Simulation summary

According to rev-vdW-DF2, the reaction Mo((CH3)3CN)2Cl2* + O* → Mo(CH3C(CH2)(CH3)N)((CH3)3CN)Cl2* + OH* on Mo(110) precovered with 9.1 O per nm² (1.75 nm² cell) has a C-H distance in the transition state (breaking bond) of 1.48 Å, a H-O distance in the transition state (forming bond) of 1.18 Å, a magnitude of the transition state's imaginary frequency (rigid slab) of 1186 cm-1, a net Bader charge on the adsorbate in the transition state of -2.25 e and a zero-point correction to the forward barrier of -0.13 eV.
At the DD-RSH-CAM level, interstitial W in InAlP2 in P-4m2 (remark: a lower state may be missing; a charge may not be stable; this method missed its lab check) shows a highest stable charge of 3 e.
According to HSE06 on r²SCAN geometries, an O atom (bonded to 3 In at 2.09 to 2.21 Å) (the lower in coupling of 2 such) in non-crystalline In–Ga–Zn oxide with [In]:[Ga]:[Zn] = 10:1:1 (defect-free, quenched sample 5) (remark: such values missed their lab check; a learned potential made the glass) has a quadrupole coupling C_Q of ¹⁷O of 3.49 MHz.
At the r²SCAN+rVV10//rev-vdW-DF2 level, TiBr4 on Al-terminated γ-TiAl(110) with 7.3 Br nm⁻² preadsorbed (1.37 nm² cell) (remark: the same calculation in rev-vdW-DF2 missed its lab check on clean surfaces; the surface itself rearranges; an adsorbed state may be short-lived; the layer has a lower arrangement that the search missed; may include a further rebuilding of the surface; the slab's lower magnetic state isn't used; it binds differently on the clean surface) shows a change in adsorption energy from the clean surface (positive if weaker) of 2.01 eV.
At the rev-vdW-DF2 level, an adlayer of dmap on Al/Cu-terminated η2-CuAl(001) (axes b < c < a) (1.48 nm² cell, dmap: 1-dimethylamino-2-propoxide) shows a work function (2.7 per nm²) of 2.69 eV, a mean Bader charge per adsorbate (2.7 per nm²) of -0.96 e, a work function (4.1 per nm²) of 3.44 eV and a mean Bader charge per adsorbate (4.1 per nm²) of -0.87 e.
According to r²SCAN+rVV10, a free-standing (112) slab of tetragonal (P42/nmc) ZrO2 with 8 cation layers (indexed on a 3.6 × 3.6 × 5.2 Å cell, with 3 H2O taken up on each face per 37 Å² cell) (remark: this method missed its lab check; the bare film is only metastable; it may have no barrier to the lower form; only metastable) has an energy change from the bare film (per H2O taken up, negative if favorable) of -1.609 eV.
According to LAK ΔSCF on r²SCAN geometries, an O atom (neighbours Ga at 1.79 Å (which has 4 O), In at 2.03 Å (4 O), Zn at 2.12 Å (4 O); 2.84 Å from the defect) at interstitial H (charge -1; as H on metal; nearest metals Ga at 1.7 Å, In at 2.1 Å, Zn at 3.5 Å, Ga at 3.6 Å and Ga at 3.8 Å) in amorphous In-Ga-Zn oxide (In:Ga:Zn = 1:2:1) (remark: not checked against measurements; a learned potential made the glass; usually not the lowest form at this charge; includes a lasting rearrangement of the glass; without the cell's charged background, about 0.2 eV higher per unit of positive charge) has a core-level O 1s binding-energy shift (relative to its element's mean in the defect-free film) of -0.44 eV.
According to r²SCAN + transition-state theory with a kT/h prefactor, a Ge dangling bond backed by two Si and one Ge near the interface of SiO2 on relaxed Si0.75Ge0.25(001) (1.4 Å into the Si0.75Ge0.25 from interface 1, total charge 0, reaction: Ge• + H2O → Ge-OH + H) (remark: one path at one site in one model; the released atom ends up bonded, not free; more than one step, with one saddle converged; the products have a lower arrangement; not checked against measurements) has a log10 of the zero-point-corrected reverse rate per second (at 125 °C) of 3.5 and a log10 of the zero-point-corrected reverse rate per second (at 400 °C) of 7.5.
According to r²SCAN molecular dynamics, the Si knock-on in N2OSi2 (sinoite structure, axes c < b < a, bonded to 3 N and 1 O, 200-atom cell at 0 K, kicked about 3° off [010], 31° from pointing at a bonded neighbour, on a line that passes 0.9 Å from the N atom 1.5 Å ahead) (remark: this method missed its lab check in oxides) has a threshold displacement energy (for any lasting damage) of 49.1 eV and a threshold displacement energy (for a Frenkel pair, not necessarily of the struck atom) of 49.1 eV.
According to DD-RSH-CAM, interstitial Pd in In4AsP3 in P-43m (an ordered alloy) (remark: a lower state may be missing; this method missed its lab check on levels) has a zero phonon line (electron capture at charge +1) of 1.02 eV.
At the r²SCAN+rVV10//rev-vdW-DF2 level, the reaction Ir(C2H4)2(acac)* → Ir(CH3C(O)CC(CH3)O)(C2H4)2* + H* on Ir(111) precovered with 11.2 Al per nm² (1.61 nm² cell, acac: acetylacetonate) (remark: the same calculation in rev-vdW-DF2 missed its lab check on clean surfaces' barriers; the barrier may be too high, as the path starts above the reactants' lowest state; the surface itself rearranges; the search may have missed a lower arrangement of the layer; the clean surface's value is doubtful; it binds differently on the clean surface) shows an energy of the transition state less that on the clean surface, both relative to the gas of 0.14 eV.
According to RPBE at r²SCAN's lattice, C on B's site next to a vacancy of N in BN in F-43m (charge +1, C3v symmetry, atom: the defect's C, with 3 N as neighbours) has a single-atom (Einstein) wavenumber (stiffest axis, with all other atoms held) of 910 cm-1.
At the r²SCAN ΔSCF on r²SCAN+rVV10 geometries level, an F atom (bonded to 2 Cu of the surface; one of 2 alike) of reacted NF3 (split into FN (on Cu) and 2 × F (on Cu)) on bare Cu(100) slab (coverage 0.99 per nm²) (remark: its lab check passed, but had no case like this; other products may be lower) shows a core-level F 1s binding energy (from the Fermi level, calibrated to one measured line) of 682.79 eV.
At the HISS level, N on O's site near the interface of amorphous HfO2 on amorphous InGa3Zn2O8 (0.6 Å into the amorphous InGa3Zn2O8 from interface 1) (remark: one site in one model; a metastable level in HSE06; the glass itself may hold the carrier; the same calculation in HSE06 missed its lab check) shows a transition level above valence band of amorphous InGa3Zn2O8 (0/-1) of 3.11 eV.
According to r²SCAN molecular dynamics, the recoil ejection of GaCl from the surface of GaN(0001) with θ(Cl) = 3/4 ML, 1 ML being one per top Ga (kick along the outward normal to the group GaCl as a whole with ligands that it shared with its neighbours, which has 3 Ga-N, 1 Ga-Cl and 1 Cl-Ga bonds to the surface and whose Ga lies 2.12 Å below the highest atom, 1.05 nm² cell at 0 K) (remark: not checked against measurements; may be off, as the trajectory didn't conserve energy well) has an outward kinetic energy left to the GaCl3 once it has escaped (estimated after a recoil of 8.724 eV) of 0.28 eV.
According to rev-vdW-DF2, the band of the O-H stretch of hydrogen-bonded OH bonded to Si (the higher in wavenumber of 2 such; one mode per cell) at the reacting site after the step O-H* + Mo(NMe2)4 → O-Mo(NMe2)3* + HNMe2 on (101)-oriented alpha-cristobalite SiO2 with 4.9 Q3 Si-OH surface sites per nm² (1.6 nm² cell) (remark: such values missed their lab check in r2SCAN+rVV10; the product may have lower forms) has a harmonic wavenumber of 3359 cm-1.